compound & symmetry & case & theory & remark & result \\
\hline
monoclinic ZrO2 & P21/c & Pb on Zr's site & r²SCAN & this charge state isn't settled & nearest-neighbor Pb-O distance (charge state +2) 2.09 angstrom; displacement of Pb from the lattice site in charge state +2 0.20 angstrom \\
α-Ga2O3 & R-3c & Pb on Ga's site & DD-RSH-CAM & - & nearest-neighbor Pb-O distance (charge state +1) 2.05 angstrom; displacement of Pb from the lattice site in charge state +1 0.07 angstrom; nearest-neighbor Pb-O distance (charge state -1) 2.23 angstrom; displacement of Pb from the lattice site in charge state -1 0.40 angstrom \\
HfZrO4 & Cmmm & Pb on Hf's site & DD-RSH-CAM & this charge state isn't settled & nearest-neighbor Pb-O distance (charge state +2) 2.03 angstrom; displacement of Pb from the lattice site in charge state +2 0.36 angstrom; nearest-neighbor Pb-O distance (charge state +1) 2.10 angstrom; displacement of Pb from the lattice site in charge state +1 0.14 angstrom; nearest-neighbor Pb-O distance (charge state 0) 2.12 angstrom; displacement of Pb from the lattice site in charge state 0 0.00 angstrom \\
monoclinic HfO2 & P21/c & Pb on Hf's site & r²SCAN & this charge state isn't settled & nearest-neighbor Pb-O distance (charge state +2) 2.10 angstrom; displacement of Pb from the lattice site in charge state +2 0.20 angstrom; nearest-neighbor Pb-O distance (charge state +1) 2.11 angstrom; displacement of Pb from the lattice site in charge state +1 0.10 angstrom \\
B4 zinc oxide & - & substitutional Pb on the Zn site (Pb$_\text{Zn}$) & HSE06 & - & nearest-neighbor Pb-O distance (charge state +2) 2.05 angstrom; displacement of Pb from the lattice site in charge state +2 0.03 angstrom; nearest-neighbor Pb-O distance (charge state +1) 2.16 angstrom; displacement of Pb from the lattice site in charge state +1 0.03 angstrom; nearest-neighbor Pb-O distance (charge state 0) 2.26 angstrom; displacement of Pb from the lattice site in charge state 0 0.13 angstrom \\